* sinoite (disilicon dinitride oxide), Cr-for-Si substitution (Cr_Si), charge 0, spin 1, about C1 symmetry, nucleus: Si with 1 O at 1.62 Å and 3 N at 1.71 to 1.73 Å, 3.14 Å from the atom with the most spin: DD-PBE0 on HSE06 geometries (remark: the isotropic part lacks core polarization) isotropic hyperfine interaction with the ²⁹Si nucleus -7.98 MHz, b(²⁹Si) (A∥ = a + 2b) -0.91 MHz
* Si (silicon), Se–Pt complex (Se_Si–Pt_Si), charge +1, spin 1/2, about C1 symmetry, nucleus: Si with 4 Si at 2.35 to 2.38 Å, 3.85 Å from the atom with the most spin: DFT-HSE06 (remark: sensitive to the k-mesh; rough, as it's sensitive to the k-mesh; the isotropic part lacks core polarization) isotropic hyperfine interaction with the ²⁹Si nucleus -33.9 MHz, b(²⁹Si) (A∥ = a + 2b) -4.39 MHz
* 4H-silicon carbide, Be–Al complex (Be_Si–Al_Si), 4H polytype, charge 0, spin 1/2, on the hexagonal site of Si and the quasi-cubic site of Si, about Cs symmetry, nucleus: Si with 4 C at 1.87 to 1.90 Å, 1.87 Å from the atom with the most spin, mean of 2 alike, the lower in isotropic coupling's size of 2 such: DD-PBE0 on HSE06 geometries (remark: the ground state is unsure; may be spin-contaminated; the isotropic part lacks core polarization) isotropic hyperfine interaction with the ²⁹Si nucleus 13.8 MHz, b(²⁹Si) (A∥ = a + 2b) -1.58 MHz